First-principles data

triclinic Ba(C6H4O2N)(NO3) [P-1, #2]
functional: the RPA on formation and cohesion (on r²SCAN's orbitals)
cohesive energy by the RPA: 4.82 eV per atom
formation energy by the RPA: -0.62 eV per atom

DyCoGa5 [P4/mmm]
functional: r2SCAN
remark: 4f moments left out
magnetic moment: 0.00 μB per atom

trigonal NaMn3S6 [P-3m1, #164]
functional: r²SCAN+rVV10
density: 3.52 g/cm³
energy above competing phases: 42 meV/atom
cohesive energy: 3.90 eV/atom
states at Fermi level: 0.30 per eV per atom

orthorhombic Si2Te [Cmcm, #63]
functional: r²SCAN+rVV10
density: 3.93 g/cm³
energy above competing phases: 53 meV/atom
cohesive energy: 4.05 eV/atom
states at Fermi level: 0.08 per eV per atom

triclinic Ge4Se3S [P-1, #2]
functional: a photovoltaic cell's simulation (drift-diffusion, with HSE06's gap and AMSET on r²SCAN's bands)
cell efficiency in sunlight: 12.3 %
fill factor in sunlight: 75 %
short-circuit current per watt in sunlight: 231 mA/W
open-circuit voltage in sunlight: 0.71 V

tetragonal ErCoB(001) [P4/nmm, #129], no spin
functional: r2SCAN
work function: 3.39 eV

hexagonal KLiBeF4 [P63, #173]
functional: HSE06
calculated band gap: 9.21 eV

AlTeI [Pnnm]
functional: diffusion Monte Carlo on cohesion (with LDA's fixed nodes, against r²SCAN)
correction by diffusion Monte Carlo to the cohesive energy: 0.09 eV per atom